DFT results

Formula; Space group; Functional; Result; expt.
ScRhPtSn; F-43m; r²SCAN; "unscreened plasma energy of free electrons 5.26 eV; lowest plasmon 13.43 eV; sunlight absorbed by an opaque piece 47 %; daylight through a 10 nm film 37 %; mean interband ε2 from 800 to 2500 nm 20"; -
ScZr11; P6/mmm; r²SCAN; "unscreened plasma energy of free electrons 2.43 eV; least unscreened plasma energy over polarisations 2.30 eV; lowest plasmon 7.94 eV; plasmonic quality −ε1/ε2 at 633 nm 0.11; sunlight absorbed by an opaque piece 37 %; daylight through a 10 nm film 19 %"; -
Sc3Ga3Al2; Cmcm; r²SCAN; "unscreened plasma energy of free electrons 2.79 eV; least unscreened plasma energy over polarisations 2.54 eV; lowest plasmon 14.53 eV; sunlight absorbed by an opaque piece 43 %; daylight through a 10 nm film 25 %; width of hyperbolic range 0.00 eV"; -
samarium ditelluride; P4/nmm; r2SCAN+rVV10; "unscreened plasma energy of free electrons 4.91 eV; least unscreened plasma energy over polarisations 0.44 eV; lowest plasmon 15.86 eV; sunlight absorbed by an opaque piece 53 %; daylight through a 10 nm film 60 %; width of hyperbolic range 1.20 eV"; -
fluorite-type NbH2; Fm-3m; r²SCAN; "unscreened plasma energy of free electrons 6.06 eV; lowest plasmon 11.32 eV; plasmonic quality −ε1/ε2 at 633 nm 0.03; sunlight absorbed by an opaque piece 41 %; daylight through a 10 nm film 29 %; mean interband ε2 from 800 to 2500 nm 19"; -
La4NiPt2; C2/m; r²SCAN; "unscreened plasma energy of free electrons 2.92 eV; least unscreened plasma energy over polarisations 2.52 eV; lowest plasmon 11.13 eV; plasmonic quality −ε1/ε2 at 633 nm 0.06; sunlight absorbed by an opaque piece 44 %; daylight through a 10 nm film 29 %"; -
CoIrGe4; P4/mmm; r²SCAN; "unscreened plasma energy of free electrons 5.17 eV; least unscreened plasma energy over polarisations 4.65 eV; lowest plasmon 20.04 eV; plasmonic quality −ε1/ε2 at 633 nm 0.20; sunlight absorbed by an opaque piece 39 %; daylight through a 10 nm film 28 %"; -
Sr4Pd3Si; Pmm2; r²SCAN; "unscreened plasma energy of free electrons 2.84 eV; least unscreened plasma energy over polarisations 1.43 eV; lowest plasmon 6.83 eV; sunlight absorbed by an opaque piece 50 %; daylight through a 10 nm film 38 %; width of hyperbolic range 0.00 eV"; -
Sr2AgZn5; Cmcm; r²SCAN; "unscreened plasma energy of free electrons 3.76 eV; least unscreened plasma energy over polarisations 3.09 eV; lowest plasmon 10.46 eV; plasmonic quality −ε1/ε2 at 633 nm 0.92; sunlight absorbed by an opaque piece 28 %; daylight through a 10 nm film 30 %"; -
Mg6Ga8Al; R-3; r²SCAN; "unscreened plasma energy of free electrons 5.99 eV; least unscreened plasma energy over polarisations 5.87 eV; lowest plasmon 13.15 eV; plasmonic quality −ε1/ε2 at 633 nm 1.7; sunlight absorbed by an opaque piece 17 %; daylight through a 10 nm film 19 %"; -
BaSr2LaPd; P4/mmm; r²SCAN; "unscreened plasma energy of free electrons 2.16 eV; least unscreened plasma energy over polarisations 2.04 eV; lowest plasmon 8.05 eV; plasmonic quality −ε1/ε2 at 633 nm 0.41; sunlight absorbed by an opaque piece 44 %; daylight through a 10 nm film 42 %"; -
KSrF4; I4_1/amd; r²SCAN; "unscreened plasma energy of free electrons 1.54 eV; least unscreened plasma energy over polarisations 0.12 eV; lowest plasmon 2.78 eV; width of clear window above plasmon 9.41 eV; sunlight absorbed by an opaque piece 72 %; daylight through a 10 nm film 99 %"; -
Sr3In4Al2; C2/m; r²SCAN; "unscreened plasma energy of free electrons 2.66 eV; least unscreened plasma energy over polarisations 1.98 eV; lowest plasmon 11.17 eV; sunlight absorbed by an opaque piece 44 %; daylight through a 10 nm film 18 %; width of hyperbolic range 0.00 eV"; -
Ti2NiC; Cmcm; r²SCAN; "unscreened plasma energy of free electrons 4.19 eV; least unscreened plasma energy over polarisations 1.73 eV; lowest plasmon 11.62 eV; sunlight absorbed by an opaque piece 47 %; daylight through a 10 nm film 21 %; width of hyperbolic range 0.07 eV"; -
Sc4MgRh2; R-3m; r²SCAN; "unscreened plasma energy of free electrons 3.23 eV; least unscreened plasma energy over polarisations 2.86 eV; lowest plasmon 12.40 eV; sunlight absorbed by an opaque piece 50 %; daylight through a 10 nm film 38 %; width of hyperbolic range 0.00 eV"; -
NiPt2Te6; C2/m; r2SCAN+rVV10; "unscreened plasma energy of free electrons 2.88 eV; least unscreened plasma energy over polarisations 2.60 eV; lowest plasmon 18.17 eV; sunlight absorbed by an opaque piece 50 %; daylight through a 10 nm film 24 %; width of hyperbolic range 0.00 eV"; -
Zr10AlSnSb4; I422; r²SCAN; "unscreened plasma energy of free electrons 2.52 eV; least unscreened plasma energy over polarisations 1.65 eV; lowest plasmon 17.05 eV; sunlight absorbed by an opaque piece 47 %; daylight through a 10 nm film 32 %; width of hyperbolic range 0.00 eV"; -
As5Se8; F-43m; r2SCAN+rVV10; "unscreened plasma energy of free electrons 1.45 eV; lowest plasmon 8.42 eV; interband onset 0.72 eV; sunlight absorbed by an opaque piece 56 %; daylight through a 10 nm film 32 %; mean interband ε2 from 800 to 2500 nm 5.7"; -
Sc2Pt2Zn; Immm; r²SCAN; "unscreened plasma energy of free electrons 4.31 eV; least unscreened plasma energy over polarisations 2.63 eV; lowest plasmon 12.86 eV; sunlight absorbed by an opaque piece 45 %; daylight through a 10 nm film 34 %; width of hyperbolic range 0.00 eV"; -
La3Al2Sn4; C2/m; r²SCAN; "unscreened plasma energy of free electrons 3.54 eV; least unscreened plasma energy over polarisations 2.95 eV; lowest plasmon 12.81 eV; sunlight absorbed by an opaque piece 45 %; daylight through a 10 nm film 30 %; width of hyperbolic range 0.00 eV"; -
Ba3Au2Sb2; C2/m; r2SCAN+rVV10; "unscreened plasma energy of free electrons 2.62 eV; least unscreened plasma energy over polarisations 1.19 eV; lowest plasmon 10.45 eV; sunlight absorbed by an opaque piece 62 %; daylight through a 10 nm film 42 %; width of hyperbolic range 0.43 eV"; -
Y5In2Ga; Pbam; r²SCAN; "unscreened plasma energy of free electrons 1.78 eV; least unscreened plasma energy over polarisations 1.53 eV; lowest plasmon 12.55 eV; plasmonic quality −ε1/ε2 at 633 nm 0.25; sunlight absorbed by an opaque piece 45 %; daylight through a 10 nm film 33 %"; -
ordered SrMg1.5Cd0.5; R-3m; r²SCAN; "unscreened plasma energy of free electrons 4.57 eV; least unscreened plasma energy over polarisations 4.51 eV; lowest plasmon 9.41 eV; plasmonic quality −ε1/ε2 at 633 nm 2.1; sunlight absorbed by an opaque piece 25 %; daylight through a 10 nm film 50 %"; -
La3Pt2Cu2Ge4; Immm; r²SCAN; "unscreened plasma energy of free electrons 3.17 eV; least unscreened plasma energy over polarisations 2.80 eV; lowest plasmon 14.02 eV; sunlight absorbed by an opaque piece 49 %; daylight through a 10 nm film 35 %; width of hyperbolic range 0.00 eV"; -
V2Cr2C3; C2/m; r²SCAN; "unscreened plasma energy of free electrons 2.63 eV; least unscreened plasma energy over polarisations 2.03 eV; lowest plasmon 12.79 eV; sunlight absorbed by an opaque piece 44 %; daylight through a 10 nm film 22 %; width of hyperbolic range 0.00 eV"; -
Ta2Pt9Zn; P4/mmm; r²SCAN; "unscreened plasma energy of free electrons 2.02 eV; sunlight absorbed by an opaque piece 41 %; daylight through a 10 nm film 12 %; width of hyperbolic range 0.00 eV; mean interband ε2 from 800 to 2500 nm 30"; -
Hf3NbN; Pm-3m; r²SCAN; "unscreened plasma energy of free electrons 4.61 eV; lowest plasmon 19.83 eV; plasmonic quality −ε1/ε2 at 633 nm 0.17; sunlight absorbed by an opaque piece 43 %; daylight through a 10 nm film 26 %; mean interband ε2 from 800 to 2500 nm 30"; -
Y2Pt7Al12; P-6; r²SCAN; "unscreened plasma energy of free electrons 3.51 eV; least unscreened plasma energy over polarisations 2.09 eV; lowest plasmon 17.77 eV; plasmonic quality −ε1/ε2 at 633 nm 0.05; sunlight absorbed by an opaque piece 41 %; daylight through a 10 nm film 26 %"; -
ScZr3Ti2; P-62m; r²SCAN; "unscreened plasma energy of free electrons 2.15 eV; least unscreened plasma energy over polarisations 1.87 eV; lowest plasmon 9.08 eV; sunlight absorbed by an opaque piece 39 %; daylight through a 10 nm film 17 %; width of hyperbolic range 0.00 eV"; -
Hf4SnC2S; P-6m2; r²SCAN; "unscreened plasma energy of free electrons 4.00 eV; least unscreened plasma energy over polarisations 2.38 eV; lowest plasmon 19.89 eV; plasmonic quality −ε1/ε2 at 633 nm 0.14; sunlight absorbed by an opaque piece 46 %; daylight through a 10 nm film 32 %"; -
Ca2Mg; P4/mmm; r²SCAN; "unscreened plasma energy of free electrons 4.56 eV; least unscreened plasma energy over polarisations 4.36 eV; lowest plasmon 9.22 eV; plasmonic quality −ε1/ε2 at 633 nm 1.6; sunlight absorbed by an opaque piece 27 %; daylight through a 10 nm film 56 %"; -
titanium mononitride; P6_3/mmc; r²SCAN; "unscreened plasma energy of free electrons 5.61 eV; least unscreened plasma energy over polarisations 5.24 eV; lowest plasmon 2.71 eV; interband onset 0.82 eV; width of clear window above plasmon 0.00 eV; plasmonic quality −ε1/ε2 at 633 nm 0.48"; TiN (Fm-3m): plasma energy = 7 eV